Calculated properties

crystal & space group & method & strongest infrared line [cm-1] & strongest infrared line's intensity [km/mol] & total infrared intensity [km/mol] & highest polar longitudinal frequency [cm-1] \\
\hline
orthorhombic K$_2$GdF$_5$ & Pnma & r2SCAN and HSE06 & 341 & 220 & 1610 & 444 \\
tetragonal Y$_2$Si$_3$O$_3$N$_4$ & P$\bar{4}$2$_1$m & r²SCAN & 965 & 3057 & 12330 & 1065 \\
tetragonal Ba$_3$Sc$_2$F$_{12}$ & P4/mbm & r²SCAN & 423 & 1047 & 5054 & 533 \\
triclinic CuPtF$_6$ & P$\bar{1}$ & r2SCAN and HSE06 & 562 & 569 & 1887 & 654 \\
triclinic Eu$_3$AuO$_6$ & P$\bar{1}$ & PBEsol+U & 313 & 1312 & 7375 & 662 \\
tetragonal Sr$_3$GeO$_5$ & P4/ncc & r²SCAN & 255 & 841 & 5032 & 805 \\
TaI2Cl2 & Immm & r2SCAN+rVV10 and r2SCAN & 343 & 374 & 577 & 382 \\
tetragonal SrCuSeF & P4/nmm & r²SCAN & 233 & 302 & 915 & 381 \\